DFT results

Within PBE, titanium monosilicide (TiSi) (Cmmm, orthorhombic) is found to have a density of states N(E) averaged over approximately E$_F$ ± 0.4 eV of 0.634 states/eV per atom.
Within r2SCAN, a neutral Ti-on-Mo antisite (site 3 of 3) in TiMo$_3$CN$_3$ (P3m1, trigonal) (32 atoms per supercell) is found to have an average displacement of first-nearest-neighbor atoms away from the defect site of -0.007 Å and a largest displacement magnitude among host-lattice atoms of 0.019 Å.
A neutral vacant N site (site 2 of 4) in tin nitride (Sn$_3$N$_4$) (P31c, trigonal) (28 atoms per supercell) was studied in LDA (remark: doubtful), where its total magnetization of the cell equals 0.287 μ_B and its maximum site-projected spin moment equals 0.060 μ_B.
A neutral Ge-on-Si antisite (site 7 of 7) in Ge$_3$Si$_7$ (Cm, monoclinic) (supercell size: 30 atoms, chemical potential limit: Si-rich) was studied in PET-MAD-S 1.6 (machine-learned potential), where its ΔE$_f$ equals 0.0 eV.
CoNiSi (Pnma, orthorhombic) was studied in PBEsol, where its atomic volume equals 11 Å^3/atom.
Within HSE06@PBE, Li$_3$Cl$_2$Br (Immm, orthorhombic) is found to have a calculated band gap E$_g$ of 6.7 eV.
A substitutional C impurity at the O site in Zr$_3$O (R$\bar{3}$c, rhombohedral) (on 1 of 8 sublattice sites) was studied in PBE, where its density of states N(E) averaged over approximately E$_F$ ± 0.4 eV equals 0.659 states/eV per atom.
Within PBEsol, Al$_2$PAs (Pmn2$_1$, orthorhombic) is found to have a Hill shear modulus of 42.57 GPa, a Young's modulus E in the Hill approximation of 108.3 GPa, a polycrystalline Poisson's ratio ν (Hill average) of 0.272, a Vickers hardness (empirical model) of 6.428 GPa, a longitudinal wave velocity of the polycrystalline aggregate of 6.656 km/s and a transverse acoustic velocity v$_T$ in polycrystalline form of 3.723 km/s.